Calculated properties

Crystal  Case  Method  Remark  ΔE of ligand uptake [eV]
fluorine-passivated α-Al<sub>2</sub>O<sub>3</sub>(0001) with 10.2 fluorine atoms per nm²  reaction AlBr2* + F* + HBr(g) → AlBr3* + HF(g) at a top Al atom (originally bonded to 3 F and 3 O), on a reconstructed surface, cell area 1.37 nm²  RPBE//r²SCAN+rVV10  not checked against measurements; a state may be metastable; the surface has many rebuilt forms, and lower ones may exist  0.69
fluorine-terminated m-ZrO<sub>2</sub>(-111) with a F surface density of 18.0 nm⁻²  reaction Zr(acac)2* + F* + Sn(acac)2(g) → Zr(acac)3* + SnF(acac)(g) at a top Zr atom (originally bonded to 6 F; already out on the surface, 6.4 Å from its lattice site), on a reconstructed surface, cell area 1.33 nm²  RPBE//r²SCAN+rVV10  not checked against measurements; crowded by its periodic images; the surface has many rebuilt forms, and lower ones may exist; the surface is metastable, as it has a lower form  0.45
Cl-terminated m-HfO<sub>2</sub>(-111) (9.2 Cl nm⁻²)  reaction Hf* + Cl* + CH3COOH(g) → Hf(CH3COO)* + HCl(g) at a top Hf atom (originally bonded to 4 O and 3 Cl), 1.31 nm² slab cell  rev-vdW-DF2//r²SCAN+rVV10  not checked against measurements; includes the strain of a crowded layer; may include a rearrangement of the surface  -1.18
fivefold-coordinated site on ScF<sub>3</sub>(100)  reaction Sc(acnac)2* + F* + Hacnac(g) → Sc(acnac)3* + HF(g) (acnac = 4-iminopent-2-en-2-olate) at a top Sc atom (originally bonded to 5 F), 1.62 nm² slab cell  RPBE//r²SCAN+rVV10  not checked against measurements; a state may be metastable; crowded by its periodic images; includes a rearrangement of the surface  2.02
MnCl<sub>2</sub>(10-14) surface  reaction Mn* + dmpe(g) → Mn(dmpe)* (dmpe = 1,2-bis(dimethylphosphino)ethane) at a top Mn atom (originally bonded to 5 Cl), 1.58 nm² slab cell  RPBE//r²SCAN+rVV10  not checked against measurements  -0.71
β-ZrF4(100)  reaction Zr(CF3COO)* + F* + CF3COOH(g) → Zr(CF3COO)2* + HF(g) at a top Zr atom (originally bonded to 6 F), 1.54 nm² cell  HSE06-D3(BJ)//r²SCAN+rVV10  not checked against measurements  0.08
LaF3(0001)  reaction La(tfac)2* + F* + Htfac(g) → La(tfac)3* + HF(g) (tfac = trifluoroacetylacetonate) at a top La atom (originally bonded to 9 F), 1.33 nm² cell  RPBE//r²SCAN+rVV10  not checked against measurements; a state may be metastable  2.19
GaF3(01-12) at its fivefold site  reaction Ga(OiPr)2* + F* + iPrOH(g) → Ga(OiPr)3* + HF(g) at a top Ga atom (originally bonded to 5 F), 2.01 nm² cell  RPBE//r²SCAN+rVV10  not checked against measurements; a state is an ion pair, not a neutral adsorbed molecule; a state may be metastable  0.47
fluorinated anatase TiO<sub>2</sub>(101), with 10.3 F per nm²  reaction TiH* + F* + H2(g) → TiH2* + HF(g) at a top Ti atom (originally bonded to 4 O and 2 F), 1.16 nm² slab cell  ωB97M-V//r²SCAN+rVV10  not checked against measurements; a state may be metastable  1.48
AlN(0001), with three F for every four top Al atoms  reaction Al* + F* + Si(CH3)3(OCH3)(g) → Al(OCH3)* + SiF(CH3)3(g) at a top Al atom (originally bonded to 3 N and 3 F), 1.33 nm² cell  ωB97M-V//r²SCAN+rVV10  not checked against measurements; the polar slab has an unscreened field  -0.63
CoCl<sub>2</sub>(10-14) with a single CoCl<sub>2</sub> unit added  reaction Co* + Cl* + H(Me2amd)(g) → Co(Me2amd)* + HCl(g) (Me2amd = N,N'-dimethylacetamidinate) at the added Co atom (originally bonded to 4 Cl), 1.49 nm² slab cell  rev-vdW-DF2//r²SCAN+rVV10  not checked against measurements; another spin state is close in energy  -0.57
LaCl<sub>3</sub>(10-10) surface  reaction La(dmae)2* + Cl* + Hdmae(g) → La(dmae)3* + HCl(g) (dmae = 2-dimethylaminoethoxide) at a top La atom (originally bonded to 8 Cl), 1.96 nm² slab cell  RPBE//r²SCAN+rVV10  not checked against measurements  1.50
(0001) surface of GaN with an Cl : top-Ga ratio of 3 : 4  reaction Ga* + Cl* + C2H6(g) → Ga(C2H5)* + HCl(g) at a top Ga atom (originally bonded to 3 N and 2 Cl), 1.05 nm² slab cell  RPBE//r²SCAN+rVV10  not checked against measurements; the polar slab has an unscreened field  1.77
bare NiO(100)  reaction Ni(tfac)* + Htfac(g) → Ni(tfac)2* + H* (on O) (tfac = trifluoroacetylacetonate) at a top Ni atom (originally bonded to 5 O), 1.38 nm² cell  r²SCAN+rVV10  not checked against measurements; crowded by its periodic images  -1.61
CuCl(110) surface  reaction Cu* + Cl* + HNMe2(g) → Cu(NMe2)* + HCl(g) at a top Cu atom (originally bonded to 3 Cl), 1.60 nm² slab cell  r²SCAN+rVV10  not checked against measurements; the whole slab distorted, so it may not be the real surface  0.88
ZrF<sub>4</sub> (amorphous)  reaction Zr(OCH3)3* + F* + Si(CH3)3(OCH3)(g) → Zr(OCH3)4* + SiF(CH3)3(g) at a top Zr atom (originally bonded to 6 F), 1.39 nm² slab cell  ωB97M-V//r²SCAN+rVV10  not checked against measurements; a state may be metastable; one site of one small amorphous model  0.14
FeF3(01-12) at its fivefold site  reaction FeCl2* + F* + SiCl4(g) → FeCl3* + SiFCl3(g) at a top Fe atom (originally bonded to 5 F), 1.33 nm² cell  r²SCAN+rVV10  not checked against measurements; a state may be metastable  0.57
ZnF<sub>2</sub>(110) surface  reaction Zn(acnac)* + F* + Hacnac(g) → Zn(acnac)2* + HF(g) (acnac = 4-iminopent-2-en-2-olate) at a top Zn atom (originally bonded to 5 F), 1.65 nm² slab cell  RPBE//r²SCAN+rVV10  not checked against measurements; a state may be metastable  1.88
MgCl2(10-14)  reaction Mg(tfac)* + Cl* + Htfac(g) → Mg(tfac)2* + HCl(g) (tfac = trifluoroacetylacetonate) at a top Mg atom (originally bonded to 5 Cl), 1.56 nm² cell  ωB97M-V//r²SCAN+rVV10  not checked against measurements  -0.30
CaF<sub>2</sub>(111) surface  reaction Ca* + F* + H2(g) → CaH* + HF(g) at a top Ca atom (originally bonded to 7 F), 1.52 nm² slab cell  rev-vdW-DF2//r²SCAN+rVV10  not checked against measurements  2.46
amorphous SiO<sub>2</sub> with 1.4 free OH per nm²  reaction Si(hfac)2* + Hhfac(g) → Si(hfac)3* + H* (on O) at a top Si atom (originally bonded to 4 O), 1.45 nm² slab cell  rev-vdW-DF2//r²SCAN+rVV10  not checked against measurements; a state is an ion pair, not a neutral adsorbed molecule; a state may be metastable; another Si also takes a fifth neighbour, which the equation doesn't show; crowded by its periodic images; one patch of a glass that a learned potential made; the site is in a strained three-membered ring; the surface is metastable, as it has a lower form  -0.57
α-AlF3(01-12) at its sixfold site  reaction Al* + F* + SiH4(g) → AlH* + SiH3F(g) at a top Al atom (originally bonded to 6 F), 1.92 nm² cell  rev-vdW-DF2//r²SCAN+rVV10  not checked against measurements  0.71
HfOF<sub>2</sub> (amorphous)  reaction Hf* + NH3(g) → Hf(NH3)* at a top Hf atom (originally bonded to 6 F), 1.39 nm² slab cell  RPBE//r²SCAN+rVV10  not checked against measurements; a state may be metastable; one site of one small amorphous model  -0.82
BaF2(111)  reaction Ba(Me2amd)* + F* + H(Me2amd)(g) → Ba(Me2amd)2* + HF(g) (Me2amd = N,N'-dimethylacetamidinate) at a top Ba atom (originally bonded to 7 F), 1.48 nm² cell  ωB97M-V//r²SCAN+rVV10  not checked against measurements  1.13
NiCl2(10-14) with one added NiCl2 unit  reaction Ni* + Cl* + C2H6(g) → Ni(C2H5)* + HCl(g) at the added Ni atom (originally bonded to 4 Cl), 1.44 nm² cell  HSE06-D3(BJ)//r²SCAN+rVV10  not checked against measurements  1.74
α-PdCl<sub>2</sub> (110)  reaction Pd(hfac)* + Cl* + Hhfac(g) → Pd(hfac)2* + HCl(g) at a top Pd atom (originally bonded to 4 Cl), 1.55 nm² slab cell  r²SCAN+rVV10  not checked against measurements; a state may be metastable  0.63
MgF<sub>2</sub>(110) surface  reaction Mg(CH3COO)* + F* + CH3COOH(g) → Mg(CH3COO)2* + HF(g) at a top Mg atom (originally bonded to 5 F), 1.58 nm² slab cell  ωB97M-V//r²SCAN+rVV10  not checked against measurements; a state may be metastable  0.04
CuBr(110) surface  reaction Cu* + Br* + HCl(g) → CuCl* + HBr(g) at a top Cu atom (originally bonded to 3 Br), 1.78 nm² slab cell  ωB97M-V//r²SCAN+rVV10  not checked against measurements; the whole slab distorted, so it may not be the real surface  0.25
clean (010)-oriented β-Ga<sub>2</sub>O<sub>3</sub> slab  reaction Ga(OiPr)2* + iPrOH(g) → Ga(OiPr)3* + H* (on O) at a top Ga atom (originally bonded to 3 O), 1.37 nm² slab cell  rev-vdW-DF2//r²SCAN+rVV10  not checked against measurements; a state may be metastable; the surface is metastable, as it has a lower form  -1.25
amorphous HfF4  reaction Hf(NMe2)3* + F* + HNMe2(g) → Hf(NMe2)4* + HF(g) at a top Hf atom (originally bonded to 6 F), 1.39 nm² cell  ωB97M-V//r²SCAN+rVV10  not checked against measurements; a state may be metastable; one site of one small amorphous model  2.19
Fe<sub>2</sub>O<sub>3</sub>(01-12) (α phase, bare surface)  reaction Fe(HCOO)2* + HCOOH(g) → Fe(HCOO)3* + H* (on O) at a top Fe atom (originally bonded to 5 O), 1.35 nm² slab cell  r²SCAN+rVV10  not checked against measurements; a state may be metastable; the last uptake includes an O atom's return to its site  -1.48
CdF<sub>2</sub>(111) surface  reaction Cd* + F* + Hacac(g) → Cd(acac)* + HF(g) at a top Cd atom (originally bonded to 7 F), 1.50 nm² slab cell  RPBE//r²SCAN+rVV10  not checked against measurements  1.20